First-principles data

Q: What does r²SCAN+rVV10 give for monoclinic Ag2Al2Te3Se [#5] (remark: no self-trapped carrier was found)?
A: The self-trapping energy for holes is 0.00 eV.

Q: What does r2SCAN meta-GGA give for monoclinic Zn2NHF2 [#9]?
A: The self-trapping energy for holes is 0.67 eV and the position of the hole polaron level relative to the valence band edge is 1.63 eV.

Task: estimate the r²SCAN+rVV10 result for monoclinic potassium tetrachlorostannate(II) (K2SnCl4) [#9].
Answer: self-trapping energy for holes 1.16 eV and position of the hole polaron level relative to the valence band edge 2.67 eV

Q: What does r2SCAN meta-GGA give for cubic SrLaAlGeO6 [#216]?
A: The self-trapping energy for holes is 0.28 eV and the position of the hole polaron level relative to the valence band edge is 0.97 eV.

Task: estimate the r2SCAN meta-GGA result for Na3ReO5 [P3121].
Answer: self-trapping energy for holes 1.22 eV and position of the hole polaron level relative to the valence band edge 2.74 eV

Task: estimate the r2SCAN meta-GGA result for wadsleyite (Mg2SiO4) [Imma].
Answer: self-trapping energy for holes 1.04 eV and position of the hole polaron level relative to the valence band edge 2.49 eV

Task: estimate the r2SCAN meta-GGA result for LuAlO3 [Pnma].
Answer: self-trapping energy for holes 0.45 eV and position of the hole polaron level relative to the valence band edge 1.37 eV

Q: What does r2SCAN meta-GGA give for orthorhombic potassium metagallate (KGaO2) [#61]?
A: The self-trapping energy for holes is 0.78 eV and the position of the hole polaron level relative to the valence band edge is 1.97 eV.

Task: estimate the r2SCAN meta-GGA result for cubic Na4Al3Ge3HO12 [#218].
Answer: self-trapping energy for holes 1.11 eV and position of the hole polaron level relative to the valence band edge 2.24 eV

Task: estimate the r2SCAN meta-GGA result for cristobalite-type BPO4 [I-4].
Answer: self-trapping energy for holes 1.02 eV and position of the hole polaron level relative to the valence band edge 2.60 eV

Task: estimate the r2SCAN meta-GGA result for monoclinic K3Zn2(OH)2F5 [#5].
Answer: self-trapping energy for holes 1.09 eV and position of the hole polaron level relative to the valence band edge 3.26 eV

Q: What does r2SCAN meta-GGA give for triclinic barium orthotellurate (Ba3TeO6) [#2]?
A: The self-trapping energy for holes is 0.77 eV and the position of the hole polaron level relative to the valence band edge is 2.06 eV.